Simulation summary

formula	space group	method	result
AgBi8Sc7(BO3)16	P-1	r2SCANh	computed E_g (with SOC) 1.54 eV
PbCdGeS4	#82	HSE06 with spin-orbit coupling	computed band gap 1.72 eV
zinc beryllium selenide (ZnBeSe2)	#31	r²SCAN	E_f -0.86 eV/atom
lanthanum bismuth sulfide (LaBiS)	#129	r2SCAN+rVV10	total magnetic moment per atom 0.00 μB/atom